RPBE//rev-vdW-DF2 gives the dissociation of SiH2I2* into SiHI2* and H* on the Si-terminated HfSi(210) surface (lattice parameters b < c < a) (remark: not checked against measurements; an adsorbate has partly split) a Δ_rE for separately adsorbed species of -0.27 eV.
rev-vdW-DF2//r²SCAN+rVV10 predicts that the reaction acetone → C3H5O* + H* (by C-H scission) on Mo (110), bare (1.12 nm² supercell) (remark: not checked against measurements) has a reaction energy with the products still adsorbed and the surface annealed, referenced to the separated reactants of -2.46 eV.
rev-vdW-DF2 predicts that Ti(NH3)I(ad) → Ti(NH2)(HI)(ad) on TiN(100) (N/Ti-terminated) (remark: this method puts whole depositions too far uphill) has a Δ_rE for separately adsorbed species of 1.26 eV.
RPBE//rev-vdW-DF2 predicts that CH3C(CH2)CH2_ads → CH3C(CH)CH2_ads + H_ads on aluminum-terminated RuAl(100) (remark: not checked against measurements) has a Δ_rE for separately adsorbed species of 0.66 eV.
RPBE//r²SCAN+rVV10 gives the etch step (*Si)SiF3 + F(g) → *Si• + SiF4(g) (F• breaking the last Si-Si back bond; once the site has reacted with 2 HF) on Si(100) 2×1 with both atoms of every dimer bearing one H (1.18 nm² surface cell) (remark: not checked against measurements; its electronic state is in doubt) an energy change from the separated reactants to the products as adsorbed, desorption not included of -4.44 eV and a product desorption energy of -0.23 eV.
optB88-vdW//rev-vdW-DF2 predicts that the reaction Ru(cyclo[C(C(CH3)2)CHCHC(CH3)CHCH])* → Ru* + cyclo[C(C(CH3)2)CHCHC(CH3)CHCH]* on Ru(10-11) (remark: this method puts whole depositions too far uphill) has a Δ_rE for separately adsorbed species of -0.20 eV.
r²SCAN+rVV10//rev-vdW-DF2 gives Ta(CH3)2Cl* dissociation to Ta(CH3)Cl* + CH3* on TaSi2(10-12)-Si (remark: this method puts whole depositions too far uphill; the surface itself rearranges) a Δ_rE for separately adsorbed species of -0.64 eV.
rev-vdW-DF2//r²SCAN+rVV10 gives the reaction O-H* + HfCpCl3 → O-HfCl3* + CpH (HfCpCl3 = trichloro(cyclopentadienyl)hafnium) on amorphous Ta2O5 with 4.7 OH per nm² (1.27 nm² cell) (remark: not checked against measurements; one patch of a glass that a learned potential made; other bonds change too; the slab has a lower form) a final-state energy with products adsorbed, relative to reactants at infinite separation of -0.97 eV, a reaction energy from the separated reactants to the separated products of -0.55 eV and a desorption energy of the gaseous by-product of 0.42 eV.
rev-vdW-DF2 gives CH3NCH2_ad → CH3NCH_ad + H_ad on RhSi(011) (MnP-type, Si-terminated, axes b < a < c) (remark: not checked against measurements) a Δ_rE for separately adsorbed species of -0.04 eV.
r²SCAN+rVV10//rev-vdW-DF2 gives ring ligand loss from adsorbed Ni(cyclo[CCHCHCHCH]) to give Ni* and cyclo[CCHCHCHCH]* on the Si termination of NiSi2(111) (remark: this method puts whole depositions too far uphill) a Δ_rE for separately adsorbed species of 0.27 eV.
rev-vdW-DF2 gives Al(CH3)2F_ads → Al(CH3)2_ads + F_ads on aluminum-terminated Al3Ta(110) (remark: this method puts whole depositions too far uphill) a Δ_rE for separately adsorbed species of 0.64 eV.
rev-vdW-DF2 gives CH3N(CH2)CHC(CH2)O dissociation into CH3NCHC(CH2)O and CH2 on the Ni-terminated (100) surface of δ-Ni2Si (lattice axes b < a < c) (remark: not checked against measurements) a Δ_rE for separately adsorbed species of -0.12 eV.
rev-vdW-DF2 gives the reaction between an adsorbed hydrogen atom and adsorbed Ti(CH3CH(CH2)CH3)(CH3)Cl2 yielding surface-bound Ti(CH3)Cl2 and CH3CH(CH3)CH3 on the aluminum-terminated Al3Ti(110) surface (remark: this method puts whole depositions too far uphill) a Δ_rE for separately adsorbed species of -0.34 eV.
rev-vdW-DF2 gives the elementary step CH3* → CH2* + H* at the Al/Rh-terminated (110) surface of RhAl (remark: not checked against measurements) a Δ_rE for separately adsorbed species of 0.26 eV.
r²SCAN+rVV10//rev-vdW-DF2 predicts that the reaction CH3CO* + O* → CH2CO* + OH* on Co(0001) (remark: not checked against measurements) has a Δ_rE for separately adsorbed species of 0.32 eV.
r²SCAN+rVV10//rev-vdW-DF2 gives the reaction N2H4* → 2 NH2* on Rh(111) precovered with 4.0 Cl per nm² (1.01 nm² cell) (remark: not checked against measurements; the slab's lower magnetic state isn't used) a Δ_rE for separately adsorbed species of -1.11 eV.